Computed values

- low-density a-InGaZnO4 (ρ = 5.24 g/cm³), O atom (bonded to 2 In, 1 Ga and 1 Zn; to 2 In and 2 Zn without the defect; 2.20 Å from the defect) at an O vacancy (charge 0; the missing O was bonded to 2 In and 1 Ga; nearest metals In at 1.7 Å, In at 1.8 Å, Ga at 2.2 Å, Ga at 2.9 Å and In at 3.4 Å): LAK on r2SCAN geometries (remark: such values missed their lab check; a learned potential made the glass) electric quadrupole coupling constant C_Q of the O-17 nucleus -2.38 MHz